Simulation summary

Compound	Space group	Case	Functional	Remark	E_sol(Li), μ_Li = E_bulk(Li), μ_Al = E_bulk(Al) [eV]
AlRu	Pm-3m	Li_Al	optB86b-vdW on r2SCAN geometries	not checked against measurements	2.45